Computed values

crystal; symmetry; functional; cell parameter a [angstrom]; mean nearest-neighbour (NN) spacing [angstrom]
GaAlNSb; Pmn21; r2SCAN+D3(BJ); 3.131; 2.098